Calculations on neutral antisite Ga on the Sb sublattice (Ga_Sb) in GaGeSb (R-3m, rhombohedral) (24-site supercell, all Δμ = 0 relative to the elemental phases) with r2SCAN yield an E_form of 0.9 eV.
Calculations on the neutral H interstitial (H_i) in Mg14NbCu (P-6m2, hexagonal) (48-site supercell, all Δμ = 0 relative to the elemental phases) with MS2 (remark: doubtful: it includes the strain energy of another functional's geometry) yield an E_form of -0.4 eV.
Calculations on a neutral K interstitial (K_i) in KGeF3 (P2_1/m, monoclinic) (30-site supercell, all Δμ = 0 relative to the elemental phases) with r2SCAN (remark: doubtful: it includes the strain energy of another functional's geometry) yield an E_form of 0.4 eV.
With LDA, we obtain for a neutral Al-on-Sc antisite in Sc2Zn3Al (P63/mmc) (36-atom cell, from the pure elements) (remark: doubtful: it includes the strain energy of another functional's geometry) an E_form of 1.1 eV.
Calculations on a neutral S interstitial (S_i) in Hf3S4Se2 (P31m, trigonal) (27-site supercell, all Δμ = 0 relative to the elemental phases) with LDA (remark: doubtful: it includes the strain energy of another functional's geometry) yield an E_form of 0.7 eV.
With r2SCAN+D3(BJ), we obtain for neutral antisite Zn on the Sn sublattice (Zn_Sn) (site 2 of 4) in a sheet of MgSn4ZnO6 (36-site supercell, all Δμ = 0 relative to the elemental phases) an E_form of 0.4 eV.
With HSE06, we obtain for a neutral Rb vacancy (4-fold site) in Rb4IrO4 (C2/m) (36-atom cell, from the pure elements) (remark: doubtful: it includes the strain energy of another functional's geometry) an E_form of 2.0 eV.
Calculations on a neutral Cu interstitial (Cu_i) in Na5CuO2Te (P4/mmm, tetragonal) (36-site supercell, all Δμ = 0 relative to the elemental phases) with r2SCAN yield an E_form of 2.4 eV.
Calculations on a neutral Ga-on-Sb antisite (site 5 of 5) in Ga2Al5As2Sb5 (R3m) (42-atom cell, from the pure elements) with PBEsol (remark: doubtful: it relaxed to a cell whose proportions differ from the given one's by over 8%) yield an E_form of 1.4 eV.
Calculations on the neutral Ge vacancy (V_Ge) in Sr3Ga3Ge2TaO14 (P321, trigonal) (46-site supercell, all Δμ = 0 relative to the elemental phases) with WC (remark: doubtful: it includes the strain energy of another functional's geometry) yield an E_form of 9.6 eV.
With r2SCAN, we obtain for the neutral Ni vacancy (V_Ni) (next to 2 Ni and 6 Sn) in Ni3Sn4 (R-3m, rhombohedral) (28-atom host supercell, Sn-rich regime) an E_form of 0.7 eV.
Calculations on the neutral Li vacancy (V_Li) (site 2 of 2) in Li2LaBiSe4 (P2/m, monoclinic) (32-site supercell, all Δμ = 0 relative to the elemental phases) with PBEsol yield an E_form of 3.1 eV.
With r2SCAN-L, we obtain for the neutral Mg vacancy (V_Mg) (site 3 of 4) in Ca3Mg7Ag4 (C2/m, monoclinic) (42-site supercell, all Δμ = 0 relative to the elemental phases) (remark: doubtful: it includes the strain energy of another functional's geometry) an E_form of 0.9 eV.
Calculations on the neutral C interstitial (C_i) in Pd6CuGa (P4/mmm, tetragonal) (32-site supercell, all Δμ = 0 relative to the elemental phases) with PET-OMat-S (machine-learned potential) yield an E_form of 1.6 eV.
With r2SCAN-L, we obtain for a neutral O interstitial in ZrPd6Zn (P4/mmm) (32-atom cell, from the pure elements) (remark: doubtful: it includes the strain energy of another functional's geometry) an E_form of -0.8 eV.
With HSE06, we obtain for the neutral Zn vacancy (V_Zn) (site 1 of 3) in Mg3La2Zn3 (R3m, rhombohedral) (32-site supercell, all Δμ = 0 relative to the elemental phases) (remark: doubtful: it includes the strain energy of another functional's geometry) an E_form of 0.7 eV.
Calculations on neutral antisite Mg on the Ni sublattice (Mg_Ni) in MgLaNi4 (F-43m, cubic) (24-site supercell, all Δμ = 0 relative to the elemental phases) with r2SCAN yield an E_form of 0.6 eV.
With MACE-MPA-0+D3(BJ) (machine-learned potential), we obtain for a neutral Ga vacancy (next to 1 Ga, 2 S and 1 Se) in a sheet of Ga4TeSeS2 (32-atom cell, from the pure elements) an E_form of 2.1 eV.
With r2SCAN+D4, we obtain for neutral antisite P on the As sublattice (P_As) (site 2 of 4) in In6NPAs4 (C2, monoclinic) (36-site supercell, all Δμ = 0 relative to the elemental phases) an E_form of 0.0 eV.
With r2SCAN+rVV10, we obtain for the neutral S vacancy (V_S) (next to 5 Pb and 1 Sn) in Pb3SnS4 (P2_1/m, monoclinic) (32-site supercell, all Δμ = 0 relative to the elemental phases) (remark: doubtful: it includes the strain energy of another functional's geometry) an E_form of 2.5 eV.
With PBEsol, we obtain for the neutral Mo vacancy (Vac_Mo) in VWMoMn (F-43m, cubic) (32-site supercell, all Δμ = 0 relative to the elemental phases) (remark: doubtful: the cells may be in different spin or electronic states, so their differences needn't come from the stated change) an E_form of 2.2 eV.
Calculations on the neutral Ni vacancy (V_Ni) in SrNi2As2O8 (R-3, rhombohedral) (52-site supercell, all Δμ = 0 relative to the elemental phases) with HSE06 (remark: doubtful: it includes the strain energy of another functional's geometry) yield an E_form of 6.9 eV.
Calculations on neutral antisite Mg on the Pt sublattice (Mg_Pt) (site 4 of 5) in Mg4Pt5Sn6 (Cm, monoclinic) (45-site supercell, all Δμ = 0 relative to the elemental phases) with r2SCAN yield an E_form of 2.6 eV.
With LDA, we obtain for the neutral Zn vacancy (V_Zn) (site 3 of 3) in MgCd2Zn3Se6 (Cm, monoclinic) (36-site supercell, all Δμ = 0 relative to the elemental phases) (remark: doubtful: it includes the strain energy of another functional's geometry) an E_form of 3.5 eV.
Calculations on neutral antisite Ta on the Hf sublattice (Ta_Hf) in HfTaSSe3 (P3m1, trigonal) (24-site supercell, all Δμ = 0 relative to the elemental phases) with LDA (remark: doubtful: it includes the strain energy of another functional's geometry) yield an E_form of 1.6 eV.
Calculations on a neutral C interstitial (C_i) in GeSi7C2 (R3m, rhombohedral) (30-site supercell, all Δμ = 0 relative to the elemental phases) with PET-OMat-S (machine-learned potential) yield an E_form of 2.2 eV.
Calculations on the neutral Nb vacancy (V_Nb) in Sr3Nb4O12 (Im-3, cubic) (38-site supercell, all Δμ = 0 relative to the elemental phases) with r2SCAN+SOC (remark: doubtful: it includes the strain energy of another functional's geometry) yield an E_form of 7.4 eV.
With PBEsol+D3(BJ), we obtain for a neutral Al vacancy (site 3 of 4) in CaMg3Al8 (P3m1) (36-atom cell, from the pure elements) (remark: doubtful: it includes the strain energy of another functional's geometry) an E_form of 1.1 eV.
Calculations on a neutral Ni-on-Ga antisite in Zr2PdNiCu2Ga2 (P-4m2) (32-atom cell, from the pure elements) with GAM (remark: doubtful: it includes the strain energy of another functional's geometry) yield an E_form of 1.8 eV.
With SevenNet-0 (machine-learned potential), we obtain for the neutral O vacancy (V_O) in Ba2La4Sb3O2 (I4/mmm, tetragonal) (33-site supercell, all Δμ = 0 relative to the elemental phases) an E_form of 6.3 eV.
Calculations on the neutral Pt vacancy (V_Pt) in Pt2Pd3 (I4/mmm, tetragonal) (25-atom host supercell, Pd-rich regime) with HSE06 (remark: doubtful: it includes the strain energy of another functional's geometry) yield an E_form of 1.2 eV.
Calculations on neutral antisite Fe on the Pd sublattice (Fe_Pd) (10-fold site) in FePd5Sb (P4/mmm, tetragonal) (28-site supercell, all Δμ = 0 relative to the elemental phases) with r2SCAN yield an E_form of 1.0 eV.